DFT results

compound & symmetry & system & method & energy of formation [eV/atom] \\
\hline
Ba(ClO$_2$)(IO$_3$) & Cm, monoclinic & non-spin-polarized & r²SCAN & -0.99 \\